Simulation summary

A (11-20)-oriented surface of rhombohedral Bi2SbTe in R-3m (9.2 Å slab) was studied in MGGAC (remark: doubtful), where its density of states within about 0.2 eV of the Fermi energy equals 0.281 states/eV per atom.
Within DFT (PBEsol), Mn substituting for Ti (site 1 of 6) in Ti5O9 in P-1 (1 in 10) is found to have a density of states within about 0.4 eV of the Fermi energy of 0.479 states/eV per atom, a spin polarization near the Fermi level of -22.43 %, a M_tot per cell of 3.258 Bohr magnetons and a largest single-site spin moment (m_max) of 3.685 Bohr magnetons.
monoclinic Na2CdSiSe2S2 in C2 was studied in TASK, where its CBM effective mass equals 0.94 m_e.
Within PET-MAD-S 1.6 (machine-learned potential), rhombohedral Ag5Sn in R32 is found to have a bulk modulus B of 85 GPa.
Within r2SCAN+D3(BJ)-ATM, a (101)-oriented surface of tetragonal Sc3Ir2Sn in P4/mmm (9.0 Å slab) is found to have an E_surf of 1.89 J m-2.
AlB2-type vanadium diboride in P6/mmm was studied in r2SCAN+SOC, where its density of states within about 0.4 eV of the Fermi energy equals 0.372 states/eV per atom.
A (001) film of NbV2Ga2 (film thickness ca. 10 Å, Miller indices {110} referred to the underlying tetragonal lattice) was studied in DFT (r2SCAN) (remark: doubtful), where its electron work function equals 3.46 eV.
Within DFT (PBEsol), a (010) film of CaIr2B2 (thickness ≈ 9 Å, Mg substituted for the outermost Ca) is found to have a density of states within about 0.2 eV of the Fermi energy of 0.377 states/eV per atom.
Within EAM (force field), orthorhombic TaWMo4 in Cmmm (remark: without LO-TO splitting) is found to have a highest optical phonon frequency at Γ of 270 cm⁻¹.
A neutral vacancy on the sodium sublattice in tetragonal NaZnSb (sodium zinc antimonide) in P4/nmm (-1.5% biaxial strain in the (001) plane, 24-atom supercell) was studied in TPSS, where its density of states within about 0.4 eV of the Fermi energy equals 0.176 states/eV per atom.
Within DFT (PBEsol), ruthenium substituting for iridium in tetragonal CaZrIr4Si4 in P4/mmm (1 of 12 replaced) is found to have a substitution energy of 0.38 eV.
Within DFT (r2SCAN), molybdenum substituting for zirconium in cubic Sr2ZrAlO6 in Fm-3m (1 of 4 replaced) is found to have a density of states within about 0.4 eV of the Fermi energy of 0.318 states/eV per atom.
Within DFT (r2SCAN), a neutral native silicon interstitial in tetragonal ordered Zr0.5Ti0.5CuSi2 in P4mm (32-atom cell, chemical potentials of the pure elements) is found to have a ΔEf of 1.01 eV.
Within r2SCAN+rVV10, Ni substituting for Au in TiAu2 in I4/mmm (1 in 18) is found to have a density of states within about 0.4 eV of the Fermi energy of 0.523 states/eV per atom, a spin polarization near the Fermi level of 39.28 %, a M_tot per cell of 3.805 Bohr magnetons and a largest single-site spin moment (m_max) of 0.446 Bohr magnetons.
Within hybrid DFT (HSE06), a (100)-oriented surface of tetragonal ZrMnPt2 in I-4m2 (7.8 Å slab) is found to have an electron work function of 4.22 eV.
A sheet of monoclinic MnAlTe4 in P2/m (1-layer) was studied in rev-vdW-DF2, where its electron work function equals 5.29 eV.